r²SCAN gives TaRuRhAl (space group F-43m) a Ta 5d orbital occupancy per atom of 3.7, an occupied Ta 5d band centre relative to EF of -4.05 eV, a Ru 4d orbital occupancy per atom of 7.5, an occupied Ru 4d band centre relative to EF of -3.39 eV, a Rh 4d orbital occupancy per atom of 8.3 and an occupied Rh 4d band centre relative to EF of -4.03 eV.